| Compound | Symmetry | Case | Theory | Remark | Result |
|---|---|---|---|---|---|
| AlN | - | Y–vacancy defect pair (Y_Al–V_Al), charge -2, spin 1/2, about Cs symmetry, nucleus: N with 3 Al at 1.86 Å, with the most spin | PBEsol on HSE06 geometries | - | ¹⁴N Fermi contact hyperfine constant 18.0 MHz; axial part b of the ¹⁴N hyperfine interaction (A∥ = a_iso + 2b) 29.6 MHz; ¹⁴N nuclear quadrupole coupling constant 4.02 MHz; spin-up minus spin-down electron count in the atom's Voronoi cell 0.637 electrons |
| h-BN | P63/mmc | O on N's site next to O on N's site, at the measured lattice, charge -1, spin 1/2, about C1 symmetry, nucleus: N with 3 B at 1.40 to 1.45 Å, 2.39 Å from the atom with the most spin | PBEsol on HSE06 geometries | - | ¹⁴N Fermi contact hyperfine constant 0.59 MHz; axial part b of the ¹⁴N hyperfine interaction (A∥ = a_iso + 2b) 1.20 MHz; spin-up minus spin-down electron count in the atom's Voronoi cell 0.024 electrons |
| GaN | - | Mn–O defect pair (Mn_Ga–O_N), charge 0, spin 5/2, about Cs symmetry, nucleus: N with 3 Ga at 1.90 to 1.92 Å and 1 Mn at 2.05 Å, 2.05 Å from the atom with the most spin, mean of 3 alike | r2SCAN on HSE06 geometries | in a test radical the isotropic part was over 25% off the all-electron value | ¹⁴N Fermi contact hyperfine constant 1.90 MHz; axial part b of the ¹⁴N hyperfine interaction (A∥ = a_iso + 2b) 0.36 MHz |